First-principles data

SOGGA gives MgMo4Ir5 [P4/mmm] (remark: doubtful: it includes the strain energy of another functional's geometry) a ΔHf of -0.30 eV atom⁻¹.
WC predicts that Ag3RbCs2As2 [R-3m] has a ΔHf of -0.39 eV atom⁻¹.
HSE06 predicts that Pb3MgS3Se [Cm] has a ΔHf of -0.78 eV atom⁻¹.
PBEsol gives SbPS4 [C222_1] a ΔHf of -0.21 eV atom⁻¹.
HSE06 gives Ti2CoIn [C2/m] (remark: doubtful: it includes the strain energy of another functional's geometry) a ΔHf of -0.15 eV atom⁻¹.
mBEEF predicts that Zn7S4Se3 [R3m] (remark: doubtful: it includes the strain energy of another functional's geometry) has a ΔHf of -0.81 eV atom⁻¹.
PBEsol gives ordered Cs2K0.5Na0.5As [P-6m2] a ΔHf of -0.32 eV atom⁻¹.
PBEsol gives Cu2O [P4_32_12] a ΔHf of -0.23 eV atom⁻¹. Experiment gives Cu2O (Cu2O type, Pn-3m) a formation enthalpy of -167 kJ/mol (298 K).
LDA gives MnCaCsCl6 [C2] (remark: doubtful: it includes the strain energy of another functional's geometry) a ΔHf of -1.88 eV atom⁻¹.
PET-OMAD-S (machine-learned potential) gives Mg5CaAs4 [P-3m1] a ΔHf of -0.78 eV atom⁻¹.
PET-OMAD-S (machine-learned potential) gives ordered Mg0.6Hg0.4Se [I-4m2] a ΔHf of -0.80 eV atom⁻¹.
HSE06 predicts that AgCa5 [P4/mmm] (remark: doubtful: it includes the strain energy of another functional's geometry) has a ΔHf of -0.08 eV atom⁻¹.
PBEsol gives ordered Hf0.5Ti0.5Ir2Ga [Cmmm] a ΔHf of -0.78 eV atom⁻¹.
MS1 predicts that CsRb3KNaAs2 [P3m1] (remark: doubtful: it includes the strain energy of another functional's geometry) has a ΔHf of -0.32 eV atom⁻¹.
HSE06 gives TaTi2NbAl4 [I4/mmm] (remark: doubtful: it includes the strain energy of another functional's geometry) a ΔHf of -0.40 eV atom⁻¹.
vdW-DF-cx gives ordered In0.8Ga0.2Te [Immm] (remark: doubtful: it includes the strain energy of another functional's geometry) a ΔHf of -0.31 eV atom⁻¹.